Simulation summary

We ran HSE12 on the (010) surface of ScZrGa4 (space group Imm2) (6.6 Å film) and found that its near-Fermi-level density of states (DOS, window half-width ≈ 0.2 eV) is 0.349 states/eV per atom.

When a neutral O interstitial in Pt7Ni (space group Fm-3m) (32-atom cell, from the pure elements) is calculated with BLYP (remark: doubtful: it includes the strain energy of another functional's geometry), the defect formation enthalpy ΔHf is 2.10 eV.

When C3 Hf1 Zr2(10-10) (space group P-3m1, no. 164) (14.2 Å film) is calculated with r2SCAN, the ⟨dNN⟩ is 2.239 angstrom, the z_max − z_min of the slab's atomic positions is 13.04 angstrom and the shortest nearest-neighbor distance is 2.137 angstrom.

We ran SCAN+rVV10 on Hg substituting for Al in Au5Ag5Al2 (space group C2/m) (1 in 6) and found that its near-Fermi-level density of states (DOS, window half-width ≈ 0.4 eV) is 0.269 states/eV per atom.